First-principles data

Q: What does GGA-PBEsol give for PbMgSc2O5 (Cmcm)?
A: The density ρ is 6.13 g/cm³.

Q: What does r²SCAN give for MgPaF6 (#87) (remark: the magnetic order is undecided)?
A: The magnetic moment per atom is 0.12 μB per atom.

Task: estimate the r²SCAN result for Ba2SnAs2Se6 (#147).
Answer: volume per atom 31.7 Å³/atom

Q: What does r²SCAN+rVV10 give for NaCrCl2 (P2/c)?
A: The maximum magnetic moment on an individual atom is 3.66 μ_B, the net magnetization is 0.00 T and the energetic preference for ferromagnetism over the lowest-lying alternative ordering is -158 meV per magnetic atom.

Q: What does r²SCAN give for LaCo2Al3 (#63)?
A: The theoretical electronic band gap is 0.00 eV.

Task: estimate the an optimally tuned hybrid result for KBF2(OH)2 (Fdd2).
Answer: theoretical electronic band gap 10.64 eV

Q: What does r²SCAN+rVV10 give for RbKPdS6 (#12)?
A: The magnetic moment per atom is 0.00 μB per atom.

Task: estimate the r²SCAN0 result for Cs2KYBr6 (#225).
Answer: magnetic moment per atom 0.00 μB per atom

Task: estimate the r²SCAN+U result for Fe9O10 (P-1).
Answer: maximum magnetic moment on an individual atom 3.90 μ_B, net magnetization 0.12 T and energetic preference for ferromagnetism over the lowest-lying alternative ordering -53 meV per magnetic atom
In experiments on Fe0.9O (alloy, Fm-3m), the saturation magnetisation is 0.276 T (low temperature, anomalous ferromagnetic-like off-stoichiometric sputtered film, antiferromagnetic in bulk, SQUID magnetometry).

Task: estimate the HSE06 result for BaThO3 (#74).
Answer: theoretical Eg^dir 5.11 eV

Task: estimate the r²SCAN+rVV10 result for CdPbPo2 (#166).
Answer: volume per atom 32.9 Å³/atom

Task: estimate the r²SCAN result for TbAu2Al2 (#129).
Answer: ΔEf -0.79 eV per atom

Q: What does r²SCAN+rVV10 give for RbAlSiO4 (#173)?
A: The ΔEf is -3.06 eV per atom.

Task: estimate the derived from G0W0 with the Bethe-Salpeter equation (from r²SCAN) result for alpha-NaOH (Cmcm).
Answer: theoretical distance of the optical gap E_opt from 5.2 eV 0.40 eV

Q: What does r²SCAN give for CaLa2MnO (#123)?
A: The ΔEf is -1.16 eV per atom.

Task: estimate the GGA-PBEsol result for Mg4Ni6SiP (#166).
Answer: density ρ 5.55 g/cm³ and D(EF) 0.30 per eV per atom